First-principles data

DFT-r2SCAN run on amorphous 2:1:1 indium-gallium-zinc oxide, O atom (bonded to 1 In, 1 Ga and 2 Zn; 3.73 Å from the defect) at interstitial H (charge -1; as a hydroxyl; nearest metals Ga at 2.4 Å, In at 2.7 Å, In at 2.9 Å, Zn at 2.9 Å and In at 3.1 Å) (remark: not checked against measurements; a learned potential made the glass; the structure isn't a minimum in HSE06; it may ionize in a larger cell; metals trap two of the electrons, and in HSE06 such forms are almost never as stable as charge +1; includes a lasting rearrangement of the glass; without the cell's charged background, about 0.2 eV higher per unit of positive charge; with the core hole its sign may differ) finished: initial-state O 1s core-level shift (CLS) from the mean O binding energy in the defect-free film = 0.43 eV, initial-state O 1s core-level binding energy shift relative to the same atom in the defect-free structure = -0.01 eV
r2SCAN+rVV10//rev-vdW-DF2 run on the reaction C2H2* → 2 CH* on Al-terminated θ-CuAl2(001) (remark: the same calculation in rev-vdW-DF2 missed its lab check; the surface itself rearranges) finished: barrier height from the adsorbed reactant to the transition state = 1.29 eV, E_TS relative to the gas-phase reactant = -1.18 eV
DFT (LDA) run on polar Pca2₁ phase of ZrO2 with 6.25 cat.% C, cell and ions relaxed to zero stress, single Zr30C2O64 SQS cell finished: mean strain-clamped static permittivity, electronic plus ionic = 23.2, static dielectric tensor component ε_11 at fixed strain, with 1 along the long axis a = 20.4, κ along b (static, fixed strain) = 23.8, static relative permittivity ε_r along the polar c-axis at constant strain = 25.6
ωB97M-V/SMD//B3LYP-D4 run on Si–Si backbond rupture by OH⁻ in an aqueous medium at a Si(100) site modeled as SiH2-Si on an edge of a Si10 cage with H termination, 1 M etchant, 3 more waters treated explicitly, direct channel with no intermediate adduct, distinct from the lowest-lying path found (remark: this method missed its lab check) finished: Gibbs free energy barrier at 25 °C (largest rise from the reactants or any preceding minimum) = 65.8 kJ mol⁻¹
DFT-r2SCAN run on amorphous 1:3:6 indium-gallium-zinc oxide, O atom (bonded to 1 In and 3 Zn; 2.99 Å from the defect) at an O vacancy holding one H (charge -1; as H on metal; the missing O was bonded to 1 Ga and 3 Zn; nearest metals Zn at 1.4 Å, Zn at 1.4 Å, Zn at 1.6 Å, Zn at 3.4 Å and Zn at 3.4 Å) (remark: not checked against measurements; a learned potential made the glass; metals trap two of the electrons, and in HSE06 such forms are almost never as stable as charge +1; without the cell's charged background, about 0.2 eV higher per unit of positive charge; with the core hole its sign may differ) finished: initial-state O 1s core-level shift (CLS) from the mean O binding energy in the defect-free film = -0.26 eV, initial-state O 1s core-level binding energy shift relative to the same atom in the defect-free structure = -0.46 eV
RPBE-D3//r2SCAN+rVV10 run on atomic O adsorbed on α-quartz SiO2(0001) with 9.7 geminal silanols per nm², coverage 0.70 per nm², reacted: O2H (with OH from the surface, on Si) (remark: the same calculation in r2SCAN+rVV10 missed its lab check; other products may be lower) finished: reactive adsorption energy E_ads vs. gas-phase adsorbate (more negative = stronger binding) = -1.51 eV
HSE06 on r2SCAN geometries run on amorphous-phase InGaZnO4, O atom (bonded to 1 In, 2 Ga and 1 Zn; 3.14 Å from the defect) at interstitial H (charge -1; as a hydroxyl; nearest metals Zn at 2.4 Å, Ga at 2.7 Å, In at 2.8 Å, In at 2.9 Å and Zn at 3.3 Å) (remark: such values missed their lab check; a learned potential made the glass; metals trap two of the electrons, and in HSE06 such forms are almost never as stable as charge +1; includes a lasting rearrangement of the glass) finished: C_Q (e²qQ/h) of ¹⁷O = -2.60 MHz
DD-r2SCAN run on C (space group Fd-3m), Hf on C's site, net spin 1 μB at charge +1 and 0 μB at charge 0 finished: charge-state transition level (+/0) referenced to the VBM = 0.63 eV, charge-state transition level (+/0) under the CBM = 4.96 eV
PBEsol + Landauer transport run on bcc Mo Σ3 (112)[1-10] coherent twin boundary with P at the boundary, Mo-site substitution, solute areal density 2.74 nm⁻² (remark: the same calculation in r2SCAN missed its lab check on pure metals' clean boundaries; may not be converged) finished: added area-specific resistance vs. the undoped boundary = 0.244 fΩ m², RA = 0.892 fΩ m², mean electron reflection probability = 52.5 %, Landauer–Büttiker conductance per unit area = 0.5886 ×10¹⁵ S/m²
DFT-HSE06 run on cubic strontium titanate, Ge replacing Ti (GeTi), μ_i = μ_i(pure element) for every species (remark: a hybrid suits this metal reservoir poorly; not checked against measurements) finished: formation energy for E_F in the middle of the band gap = 4.86 eV, q minimizing the formation energy E_f(q) at E_F = E_g/2 above the VBM = 0.00 e, formation energy in the 0 charge state with the Fermi level at the valence band maximum = 4.86 eV
PBE0-D3(BJ) run on gaseous SeCl(OSiMe3) finished: dipole moment = 2.24 D, HOMO level = -6.44 eV, computed HOMO-LUMO energy gap = 4.54 eV, ZPE = 306.0 kJ mol⁻¹, standard entropy S° at 298 K = 450 J/(mol K), calculated harmonic wavenumber of the strongest IR absorption band = 877 cm^-1
RPBE ΔSCF on r2SCAN+rVV10 geometries run on clean (100) surface of TiN, surface Ti atom (bonded to 5 N, and to O and Mo of the adsorbate; 0.1 Å above the adsorbate-free surface's top heavy atom) beside the adsorbed product of the step MoO2Cl2 → MoO2Cl* + Cl*, surface coverage 0.86 nm⁻² (remark: its lab check passed, but had no case like this; the product may have lower forms) finished: ΔBE(Ti 2p3/2) vs. the substrate peak = 0.06 eV
LAK ΔSCF on r2SCAN geometries run on amorphous In-Zn oxide (In:Zn = 1:3), O atom (neighbours Zn at 1.93 Å (which has 4 O), Zn at 2.00 Å (4 O), Zn at 2.07 Å (3 O), In at 2.10 Å (5 O); 2.45 Å from the defect) at an O vacancy holding one H (charge +1; as H on metal; the missing O was bonded to 3 In and 1 Zn; nearest metals Zn at 2.0 Å, In at 2.1 Å, In at 2.2 Å, In at 2.7 Å and Zn at 2.8 Å) (remark: not checked against measurements; a learned potential made the glass; without the cell's charged background, about 0.2 eV higher per unit of positive charge) finished: O 1s binding energy relative to the average for oxygen in the defect-free film = 0.52 eV
PBEsol ΔSCF on r2SCAN+rVV10 geometries run on bare Ru(0001), C atom (in C6H5CoO; bonded to O and Co, and to 3 Ru of the surface) of reacted CoCp(CO)2 (split into C6H5CoO (on Ru) and CO (on Ru)), coverage 0.99 per nm² (remark: its lab check passed, but had no case like this; other products may be lower) finished: C 1s core-electron binding energy (CEBE) from E_F on a scale anchored to one measured line = 285.42 eV
ωB97X-D3(BJ) run on gaseous AlH(SH)⁻, singlet, anion of: hydrido(sulfanyl)aluminium finished: vibrational zero-point energy = 0.392 eV
optB88-vdW//rev-vdW-DF2 run on PF3 adsorbed on Mo/N-terminated β-Mo2N(001) (remark: the same calculation in rev-vdW-DF2 missed its lab check on binding energies; some starts fell apart, so it may be short-lived) finished: harmonic ΔG_ads at 200 °C, 10 Pa = -0.24 eV, harmonic ΔG_ads at 300 °C, 10 Pa = 0.01 eV, harmonic ΔG_ads at 400 °C, 10 Pa = 0.25 eV
RPBE on r2SCAN geometries run on ruthenium aluminide (space group Pm-3m), slip on (110) with slip vector [001], normal strain of −3% across the plane (negative = compressive), σ_⊥ held at the resulting value and its work included (remark: not checked against measurements) finished: unstable stacking energy, atoms relaxed only perpendicular to the fault plane = 1421 mJ/m²
DFT-r2SCAN run on face-centered cubic Cu(100) with one adsorbed Cl atom in each surface cell, slab supercell with a 102 Å² surface area per side finished: mean Cu-Cl nearest-neighbour distance for bonds between added atoms and the substrate = 2.46 Å
DFT-r2SCAN run on gold (space group Fm-3m), substitutional Nb (NbAu) (remark: its electronic state is unsure) finished: relaxation volume in a 216-site supercell = 0.6 Å³, d_min(defect–Au) = 2.88 Å, Bader charge of the Nb defect atom = 1.56 e
PBEsol on r2SCAN+rVV10 geometries run on wurtzite AlN(0001) film sandwiched between two W(110) electrodes under short-circuit boundary conditions, thickness 8 cation planes, bcc-W strained in plane to the ferroelectric, atomically sharp interfaces, monodomain (remark: not checked against measurements) finished: out-of-plane electric field in the film (negative when opposite to the polarization) = 4.7 MV/cm
ωB97M-V//r2SCAN+rVV10 run on periodic bulk crystal of Sc2O3 (space group Ia-3), etch reaction 1/2 Sc2O3(s) + 3 Hacac(g) → Sc(acac)3(g) + 1.5 H2O(g) (remark: only r2SCAN+rVV10 has a lab check's verdict) finished: overall ΔE per removed atom = -0.27 eV
transition-state theory on optB88-vdW//r2SCAN+rVV10 run on bare W(110), reaction HfCp(NMe2)3 → C11H22HfN3* + H* (by C-H scission; HfCp(NMe2)3 = (cyclopentadienyl)tris(dimethylamido)hafnium) at a full inhibitor layer of (dimethylamino)trimethylsilane (bound by SiMe3(NMe2) → SiC5H14N* + ½ H2; 2.0 per nm²), less one molecule per cell,, 1.48 nm² cell, gas at 10 Pa (remark: not checked against measurements; an unconfirmed saddle; with estimated vibrations) finished: log10 of the site-normalized net reaction rate in s⁻¹ at 150 °C, with competing channels neglected = 2.1, log10 of the site-normalized net reaction rate in s⁻¹ at 250 °C, with competing channels neglected = 3.2, log10 of the site-normalized net reaction rate in s⁻¹ at 350 °C, with competing channels neglected = 1.6
ωB97M-V//ωB97X-D3(BJ) run on the gas-phase dissociative ionization e⁻ + HfCl2(NMe2)2 → HfCl(NMe2)2 + Cl⁺ + 2 e⁻ (remark: not checked against measurements) finished: reaction threshold energy from thermochemistry at 0 K = 18.51 eV
DFT-HSE06 run on O2 interstitial in amorphous In-Ga oxide with a cation ratio of In:Ga = 2:1, at a site beside a void where it rests at charge 0 as a triplet O2 molecule, with O bonded to In at 2.40 Å, and O bonded to In at 2.63 Å, Fermi level at the conduction band minimum, against O2 gas (remark: a learned potential made the glass; not checked against measurements, and a related check on crystals missed; without dispersion; one site in one model) finished: formation energy at charge 0 = 1.54 eV, formation energy at charge -1 = 0.21 eV, formation energy at charge -2 = -0.03 eV
PBE0-D3(BJ) run on the gas-phase reaction Ba(OtBu)2 → Ba(OH)(OtBu) + Me2C=CH2 finished: imaginary frequency of the transition state (absolute value) = 1017 cm^-1, d(C-H) of the breaking bond in the transition state = 1.646 Å, d(O-C) of the breaking bond in the transition state = 1.532 Å, interatomic distance between oxygen and hydrogen in the transition state, for the bond that forms = 1.088 Å
r2SCAN+rVV10//rev-vdW-DF2 run on elementary step Al(CH3CH(CH2)CH3)3Cl* + Ta(CH3)3Cl* → Al(CH3CH(CH2)CH3)2Cl* + Ta(CH3CH(CH2)CH3)(CH3)3Cl* on the Al termination of Al3Ta(110) (remark: the same calculation in rev-vdW-DF2 missed its lab check) finished: ΔE‡ from the separately adsorbed reactants = 2.52 eV
HSE06 on r2SCAN geometries run on amorphous-phase Ga2O3, O atom (neighbours Ga at 1.85 Å (which has 4 O), Ga at 1.89 Å (5 O), Ga at 2.04 Å (5 O); 2.37 Å from the defect) at an O vacancy (charge +2; the missing O was bonded to 3 Ga; nearest metals Ga at 2.1 Å, Ga at 2.1 Å, Ga at 2.3 Å, Ga at 2.7 Å and Ga at 3.1 Å) (remark: such values missed their lab check; a learned potential made the glass) finished: C_Q (e²qQ/h) of ¹⁷O = 6.79 MHz, electric field gradient asymmetry parameter = 0.40
DFT-r2SCAN run on a-InGaO (In:Ga = 3:1), O atom (bonded to 3 Ga; 3.70 Å from the defect) at interstitial H (charge -1; as a hydroxyl; nearest metals In at 2.6 Å, Ga at 2.6 Å, In at 2.8 Å, In at 2.8 Å and In at 3.1 Å) (remark: not checked against measurements; a learned potential made the glass; it may ionize in a larger cell; metals trap two of the electrons, and in HSE06 such forms are almost never as stable as charge +1; includes a lasting rearrangement of the glass; without the cell's charged background, about 0.2 eV higher per unit of positive charge; with the core hole its sign may differ) finished: initial-state O 1s core-level shift (CLS) from the mean O binding energy in the defect-free film = -0.22 eV, initial-state O 1s core-level binding energy shift relative to the same atom in the defect-free structure = -0.26 eV
DFT-r2SCAN run on amorphous 3:1:2 indium-gallium-zinc oxide, O atom (bonded to 1 Ga and 3 Zn; 3.49 Å from the defect) at interstitial H (charge -1; as H on metal; nearest metals Zn at 1.7 Å, In at 2.0 Å, Ga at 2.9 Å, Zn at 2.9 Å and Zn at 3.2 Å) (remark: such values missed their lab check; a learned potential made the glass; usually not the lowest form at this charge; the sign means little, as η is near 1) finished: C_Q (e²qQ/h) of ¹⁷O = -3.32 MHz, electric field gradient asymmetry parameter = 0.94
PBE0-D3(BJ) run on gas-phase reaction Bi(OMe)3 → Bi(OMe)2 + OMe finished: reactant Bi-O distance to the leaving group = 2.053 Å, total Mayer-Wiberg bond order to the leaving ligand = 0.74, relaxed bond force constant k_relaxed for the bond that dissociates = 268 N/m, sum of Bader atomic charges over the leaving ligand in the reactant = -0.60 e, electronic dissociation energy to unrelaxed fragments = 294 kJ mol⁻¹
HSE06//r2SCAN+rVV10 run on initially bare Ge(100), with buckled dimers (p(2×2)), after adsorbing 6.3 Br per nm², reaction 1/2 Br2(g) → Br(surface), 1.28 nm² cell (remark: r2SCAN+rVV10 missed its lab check on metals) finished: mean energy of reaction for building up this coverage from zero = -1.77 eV, mean energy change of the reaction on going from 4.7 nm⁻² to this coverage = -1.84 eV
r2SCAN+rVV10 run on polar orthorhombic Hf0.5Zr0.5O2 (space group 29) with cation-site Ca at 3.12% and compensating O vacancies on 1.56% of the O sublattice, (111) film, biaxial strain ε = +1%, one quasi-random cation arrangement in a Zr16Hf15CaO63 cell finished: effective CN of O = 3.4, mean bond length around O = 2.143 Å